r²SCAN+rVV10 on rev-vdW-DF2 geometries run on bare Ni(111), ordered monolayer of the thiol C6H6S (R-SH → RS* + ½ H2, R = phenyl), 3.21 molecules per nm², 1 per cell (remark: not checked against measurements; uncertain by about 0.2 μB; a ring has leant over, and binds through its carbons) finished: change in the ferromagnetic slab's spin magnetic moment on monolayer formation = -1.2 μB per molecule